{"formula": "clean W(110) surface", "case": "reaction MoF6 → MoF5* + F* at a full inhibitor layer of trimethoxy(propyl)silane (bound by Si(nPr)(OMe)3 → SiC5H13O2* + CH2O* + ½ H2; 2.0 per nm²), less one molecule per cell,, surface cell area 1.48 nm²", "xc": "optB88-vdW//r2SCAN+rVV10", "remark": "not checked against measurements; from a constrained structure, not a true saddle; other bonds change too; the reference layer relaxed to a lower form", "E_TS relative to the separated reactants [eV]": -3.57, "surface reaction barrier starting from the adsorbed state [eV]": 0.04, "change in transition-state energy on inhibition, inhibited minus uninhibited, most favourable site on each surface [eV]": -0.87}
{"formula": "a-Al2O3 with an OH site density of 7.2 sites/nm²", "case": "reaction [C6H6N]* + MoCl5 → Cl* + [C6H6N]MoCl4 at a full inhibitor layer of aniline (bound by aniline + OH* → C6H6N* + H2O; 4.5 per nm²), surface cell area 1.11 nm²", "xc": "r2SCAN+rVV10", "remark": "not checked against measurements; a higher saddle may lie on the way; from a constrained structure, not a true saddle; one patch of a glass that a learned potential made; the constraint may raise the top; the slab has a lower form", "E_TS relative to the separated reactants [eV]": 1.71, "surface reaction barrier starting from the adsorbed state [eV]": 2.35}
{"formula": "amorphous SiO2 with 4.1 OH per nm²", "case": "reaction Ru(tmm)(CO)3 → Ru(tmm)(CO)2* + CO (Ru(tmm)(CO)3 = tricarbonyl(trimethylenemethane)ruthenium) at a full inhibitor layer of (3-aminopropyl)triethoxysilane (bound by APTES + H* → SiC7H18NO2* + C2H6O; 1.4 per nm²), less one molecule per cell,, 1.45 nm² cell", "xc": "HSE06-D3(BJ)//r2SCAN+rVV10", "remark": "not checked against measurements; one patch of a glass that a learned potential made; the slab has a lower form", "E_TS relative to the separated reactants [eV]": 1.04, "surface reaction barrier starting from the adsorbed state [eV]": 1.92, "change in transition-state energy on inhibition, inhibited minus uninhibited, most favourable site on each surface [eV]": 0.10, "ΔE_r for forming the adsorbed products from the non-interacting reactants [eV]": 0.69, "reaction energy to the fully separated products, referenced to the separated reactants [eV]": 1.06}
{"formula": "a-HfO2 with an OH site density of 6.7 sites/nm²", "case": "reaction [C2H5O]* + HfCl4 → Cl* + [C2H5O]HfCl3 at a full inhibitor layer of ethanol (bound by EtOH + OH* → C2H5O* + H2O; 5.9 per nm²), less one molecule per cell,, surface cell area 1.19 nm²", "xc": "rev-vdW-DF2//r2SCAN+rVV10", "remark": "not checked against measurements; from a constrained structure, not a true saddle; one patch of a glass that a learned potential made; the top may be a constrained point on the way into the layer", "E_TS relative to the separated reactants [eV]": -0.33}
{"formula": "clean Cu(111) surface", "case": "reaction [C5H4N]* + Hf(NMe2)4 → NMe2* + [C5H4N]Hf(NMe2)3* (Hf(NMe2)4 = tetrakis(dimethylamido)hafnium) at a full inhibitor layer of pyridine (bound by pyridine → C5H4N* + ½ H2; 4.7 per nm²), less one molecule per cell,, surface cell area 1.48 nm²", "xc": "r2SCAN+rVV10", "remark": "not checked against measurements; from a constrained structure, not a true saddle", "E_TS relative to the separated reactants [eV]": 1.24, "surface reaction barrier starting from the adsorbed state [eV]": 2.23}
{"formula": "clean Ru(0001) surface", "case": "reaction [C5H6O2]H* + Ru(dmpd)2 → [C5H6O2]Ru(dmpd)* + Hdmpd (Ru(dmpd)2 = bis(2,4-dimethylpentadienyl)ruthenium) at a full inhibitor layer of acetylacetone (enol) (bound by Hacac → C5H7O2* + ½ H2; 2.5 per nm²), surface cell area 1.57 nm²", "xc": "r2SCAN+rVV10", "remark": "not checked against measurements", "E_TS relative to the separated reactants [eV]": 1.48, "surface reaction barrier starting from the adsorbed state [eV]": 2.33, "ΔE_r for forming the adsorbed products from the non-interacting reactants [eV]": 0.66, "reaction energy to the fully separated products, referenced to the separated reactants [eV]": 0.38}
{"formula": "amorphous Si3N4 surface with 4.3 NH2 nm⁻² and 4.3 NH nm⁻²", "case": "reaction N-H* + HfCp2Me2 → N-Hf(C5H5)2Me* + CH4 (HfCp2Me2 = bis(cyclopentadienyl)dimethylhafnium) at a full inhibitor layer of butanal (bound by butanal → C4H8O*; 0.9 per nm²), surface cell area 1.16 nm²", "xc": "optB88-vdW//r2SCAN+rVV10", "remark": "not checked against measurements; its edge-sharing tetrahedra may be unusually reactive; one patch of a glass that a learned potential made; the slab has a lower form", "E_TS relative to the separated reactants [eV]": -0.16, "surface reaction barrier starting from the adsorbed state [eV]": 0.94, "change in transition-state energy on inhibition, inhibited minus uninhibited, most favourable site on each surface [eV]": -0.12, "ΔE_r for forming the adsorbed products from the non-interacting reactants [eV]": -2.08, "reaction energy to the fully separated products, referenced to the separated reactants [eV]": -1.88}
{"formula": "clean Mo(110) surface", "case": "reaction MoO2Br2 → MoO2Br* + Br* at a full inhibitor layer of bis(dimethylamino)dimethylsilane (bound by SiMe2(NMe2)2 → SiC6H17N2* + ½ H2; 2.0 per nm²), surface cell area 1.54 nm²", "xc": "optB88-vdW//r2SCAN+rVV10", "remark": "not checked against measurements; from a constrained structure, not a true saddle; the inhibitors move aside, over an unknown barrier; the top may be a constrained point on the way into the layer", "E_TS relative to the separated reactants [eV]": -1.21}
{"formula": "clean TiN (100) facet", "case": "reaction Ru(EtCp)(dmpd) → Ru(EtCp)* + dmpd* (Ru(EtCp)(dmpd) = (2,4-dimethylpentadienyl)(ethylcyclopentadienyl)ruthenium) at a full inhibitor layer of butylphosphonic acid (bound by BuPO3H2 → PC4H10O3* + ½ H2; 5.6 per nm²), less one molecule per cell,, surface cell area 1.78 nm²", "xc": "r2SCAN+rVV10", "remark": "not checked against measurements; a surface atom is drawn up, over an unknown barrier; from a constrained structure, not a true saddle; its electronic state is in doubt", "E_TS relative to the separated reactants [eV]": 7.29, "surface reaction barrier starting from the adsorbed state [eV]": 7.93, "change in transition-state energy on inhibition, inhibited minus uninhibited, most favourable site on each surface [eV]": 7.20}